First-principles data

formula & symmetry & system & theory & remark & E_form [eV] \\
\hline
rhombohedral GaTaC2 & R3m & neutral point defect Ga(Ta), 28-atom supercell, referenced to the pure elements & PBEsol & doubtful: it includes the strain energy of another functional's geometry & 3.22 \\
orthorhombic Sn2S3Se & Ima2 & neutral point defect S(i), 24-atom supercell, referenced to the pure elements & PBEsol & doubtful: it includes the strain energy of another functional's geometry & 0.59 \\
trigonal In2GaP3 & P3m1 & neutral point defect In(Ga), 24-atom supercell, referenced to the pure elements & PBE+D3(BJ) & doubtful: it includes the strain energy of another functional's geometry & 0.35 \\
InGa3AlAs5 & Cm & neutral Ga vacancy (site 3 of 3), 30-atom cell, from the pure elements & PBEsol+D3(BJ) & doubtful: it includes the strain energy of another functional's geometry & 3.67 \\
perovskite KMgF3 & Pm-3m & neutral point defect V(K), 40-atom supercell, referenced to the pure elements & PBEsol & - & 6.55 \\
tetragonal SrTiO3 & P4mm & neutral point defect V(Sr), 40-atom supercell, referenced to the pure elements & PBE & - & 8.27 \\
trigonal Y3Sc2InP6 & P3m1 & neutral point defect P(Y) (site 3 of 3), 48-atom supercell, referenced to the pure elements & r2SCAN & - & 5.26 \\
AlNbCSi & R3m & neutral Si vacancy, 28-atom cell, from the pure elements & PBEsol & - & 1.93 \\
trigonal Bi5SbTe6 & P3m1 & neutral point defect V(Te) (site 2 of 6), 36-atom supercell, referenced to the pure elements & PBEsol+D3(BJ) & doubtful: it includes the strain energy of another functional's geometry & 1.94 \\
orthorhombic CuIn5S4Se4 & Cmm2 & neutral point defect V(S) (next to 1 Cu and 2 In), 28-atom supercell, referenced to the pure elements & PBE & - & 1.66 \\
rhombohedral HfZr3C3N & R3m & neutral point defect Hf(Zr) (site 1 of 3), 32-atom supercell, referenced to the pure elements & PET-OMat-S (machine-learned potential) & - & -0.16 \\
tetragonal Co2ZrSi2 & I4/mmm & neutral point defect V(Zr), 25-atom supercell, referenced to the pure elements & PBEsol & - & 4.58 \\
orthorhombic HfSiO4 & Cmmm & neutral point defect V(O) (next to 2 Si), 24-atom supercell, referenced to the pure elements & RPBE & doubtful: it includes the strain energy of another functional's geometry & 5.12 \\
hexagonal ZrMoS4 & P-6m2 & neutral point defect Mo(S) (next to 3 Mo), 24-atom supercell, referenced to the pure elements & rev-vdW-DF2 & - & 3.94 \\
tetragonal Rb2KTaO8 & I-42m & neutral point defect V(Rb), 24-atom supercell, referenced to the pure elements & r2SCAN & doubtful: it includes the strain energy of another functional's geometry & 4.58 \\
rhombohedral GaAl3O6 & R3 & neutral point defect V(O) (site 1 of 2), 40-atom supercell, referenced to the pure elements & MACE-MPA-0 (machine-learned potential) & - & 7.47 \\